DFT results

1. Bi1 Mn1 O5 Ti1 in Pbam, temperature: 300: HSE06 share of the heat-carrying phonons' scattering that is by four-phonon collisions at 300 K by the Boltzmann equation in HSE06 18.9 %, free path beyond which half of the heat is carried at 300 K by the Boltzmann equation in HSE06 3.0 nm
2. Ni1 O5 Pd4 in P4$_2$/m, temperature: 300: HSE06 share of the heat-carrying phonons' scattering that is by four-phonon collisions at 300 K by the Boltzmann equation in HSE06 9.4 %, free path beyond which half of the heat is carried at 300 K by the Boltzmann equation in HSE06 225.9 nm, rise in the lattice thermal conductivity in HSE06 at 300 K with one isotope of each element 9.2 %
3. NdCu3Al4O12 in Im-3, temperature: 300: HSE06 share of the heat-carrying phonons' scattering that is by four-phonon collisions at 300 K by the Boltzmann equation in HSE06 2.2 %
4. O1 V1 in Pmmn, temperature: 300: HSE06 share of the heat-carrying phonons' scattering that is by four-phonon collisions at 300 K by the Boltzmann equation in HSE06 6.4 %, free path beyond which half of the heat is carried at 300 K by the Boltzmann equation in HSE06 69.8 nm